## Ir<sub>5</sub>Ti<sub>6</sub> in Cmmm, (010) slab, 12.7-Å-thick slab
DFT-HSE06 results
remark: doubtful: it includes the strain energy of another functional's geometry
surface energy: 1.97 J/m^2

## FeCuSb in R3m, (11-20) slab, 4.1-Å-thick slab
DFT-PBEsol results
density of states within about 0.2 eV of the Fermi energy: 0.682 states/eV per atom
electron spin polarization in an energy window around E<sub>F</sub>: -11.36 %
max. atomic spin moment m<sub>s</sub>: 2.894 μ_B

## HgCd<sub>4</sub>Se<sub>5</sub> in R3m, (11-20) slab, 8.6-Å-thick slab
DFT-HSE06 results
calculated E<sub>gap</sub>: 1.99 eV

## Fe<sub>2</sub>UB<sub>6</sub> in Immm, C-for-B substitution (3-fold site), 1 of 18 replaced
DFT-HSE06 results
remark: doubtful: it includes the strain energy of another functional's geometry
substitution energy: 0.96 eV

## AlIn3As4 in P-43m
MS2 results
calculated E<sub>gap</sub>: 0.61 eV

## GaInSSe in Pmn2<sub>1</sub>, (100) slab, 11.7-Å-thick slab
DFT-PBEsol results
calculated minimum direct band gap: 1.288 eV

## Fe<sub>5</sub>Mn<sub>3</sub> in R-3m, (11-20) slab, 4.8-Å-thick slab
PET-OMat-S (machine-learned potential) results
surface energy: 2.68 J/m^2

## BiNbO4 in P-1
r2SCAN+D3(BJ)-ATM results
E<sub>form</sub>: -2.32 eV atom⁻¹

## BiLaTe in Pnma, Sr-for-La substitution, 1 of 8 replaced
PET-OMat-S (machine-learned potential) results
substitution energy: 0.64 eV

## Ga<sub>4</sub>V<sub>8</sub>BC<sub>3</sub> in R3m
SevenNet-l3i5 (machine-learned potential) results
average volume per atom: 12.2 A^3/atom

## Ti4C2GeSn in P-6m2, (11-20) surface, 6.2 Å film
r2SCAN+rVV10 results
E<sub>vac</sub> − E<sub>F</sub>: 3.57 eV

## GaAl5Sb6 in R3
DFT-r2SCAN results
cell parameter a: 7.531 Å
lattice parameter c: 21.51 Å

## r-Al<sub>2</sub>Ti, Bi-for-Ti substitution, 1 of 8 replaced
SCAN results
remark: doubtful: it includes the strain energy of another functional's geometry
substitution energy: 3.57 eV

## Ra<sub>2</sub>Si in Fm-3m, (311) slab, 9.7-Å-thick slab
HLE17 results
density of states within about 0.2 eV of the Fermi energy: 0.898 states/eV per atom

## chalcopyrite ZnSiP<sub>2</sub> in I-42d, Pt-for-Zn substitution, 1 of 8 replaced
optB88-vdW results
remark: doubtful
calculated largest energy gap near the Fermi level: 0.906 eV
measured: undoped ZnSiP2 (I-42d): band gap 2.2 eV (approximate value)

## PdCrP, film, in (10-10) orientation,, ~11 Å thick, outermost Cr replaced by Mn
DFT-HSE06 results
density of states within about 0.2 eV of the Fermi energy: 0.222 states/eV per atom
electron spin polarization in an energy window around E<sub>F</sub>: 72.80 %
max. atomic spin moment m<sub>s</sub>: 4.160 μ_B